formula & space group & case & method & remark & result \\
\hline
CuSiO₃ & Pmma, no. 51 & C_O (2-fold site), 1 of 24 replaced & rVV10 & not the ground state & net spin magnetization integrated over the cell 7.918 μ_B; maximum local spin moment 0.657 μ_B \\
GeAs₂Te₄ & R-3m, no. 166 & Fe_Ge, dopant: Fe, 25% & TM & - & net spin magnetization integrated over the cell 3.999 μ_B; maximum local spin moment 3.077 μ_B \\
wolframite-type GaTaO4 & P2/c & Ir substituting for Ta, 1 in 4 & optB88-vdW & - & net spin magnetization integrated over the cell 2 μ_B; maximum local spin moment 1.039 μ_B \\
inverse spinel Mg₂TiO₄ & Imma, no. 74 & N_O (next to 3 Mg and 1 Ti), 1 of 16 replaced & r2SCAN & - & net spin magnetization integrated over the cell 1 μ_B; maximum local spin moment 0.547 μ_B \\
Fe3Co4Al & P4/mmm & Ru substituting for Co, 1 in 16 & SOGGA & doubtful & net spin magnetization integrated over the cell 55.32 μ_B \\
MgVO₃ & Cmcm, no. 63 & Sb_Mg, 1 of 6 replaced & WC & - & net spin magnetization integrated over the cell 7 μ_B; maximum local spin moment 1.762 μ_B \\
ScGa₂AlN₄ & Pm, no. 6 & Hf_Sc, 1 of 4 replaced & LDA & doubtful: the moment doesn't fit the electron count, so bands are partly filled on this k-mesh & net spin magnetization integrated over the cell 0.549 μ_B; maximum local spin moment 0.051 μ_B \\
ScNbO4 & Pnc2 & Hf substituting for Nb, 1 in 4 & r2SCAN+rVV10 & - & net spin magnetization integrated over the cell 1 μ_B; maximum local spin moment 0.249 μ_B \\
Ba3Fe3Si2TaO14 & P321 & neutral Fe interstitial, 46-atom cell & HSE06 & not the ground state & net spin magnetization integrated over the cell 32 μ_B; maximum local spin moment 4.010 μ_B \\
PbBi₃Fe₃TiO₁₂ & P1, no. 1 & neutral Vac_O (site 12 of 12), 40-atom supercell & PBEsol & not the ground state & net spin magnetization integrated over the cell 28 μ_B; maximum local spin moment 3.588 μ_B \\
MgSnP₂O₈ & C2/m, no. 12 & Ge_P, 1 of 6 replaced & PBEsol & - & net spin magnetization integrated over the cell 1 μ_B; maximum local spin moment 0.493 μ_B \\
CdGa₂SiO₆ & P-3m1, no. 164 & neutral Ga_Si, 40-atom supercell & r2SCAN & doubtful & net spin magnetization integrated over the cell 0.036 μ_B; maximum local spin moment 0.104 μ_B \\
AgFeS₂O₈ & C2/m, no. 12 & Mn_Fe, 1 of 4 replaced & r2SCAN+rVV10 & not the ground state & net spin magnetization integrated over the cell 19 μ_B; maximum local spin moment 4.076 μ_B \\
LiNbO3-type ZnTiO3 & R3c & Ir substituting for Zn, 1 in 8 & r2SCAN & - & net spin magnetization integrated over the cell 1 μ_B; maximum local spin moment 0.122 μ_B \\
cubic CaSiO3 perovskite & Pm-3m & Y substituting for Ca, 12.5% Y & LDA & doubtful & net spin magnetization integrated over the cell 0.000 μ_B; maximum local spin moment 0.000 μ_B \\
monoclinic LaTaO₄ & P2₁/c, no. 14 & C_O (site 3 of 4), dopant: C, 3.12% & optB88-vdW & - & net spin magnetization integrated over the cell 2 μ_B; maximum local spin moment 1.125 μ_B \\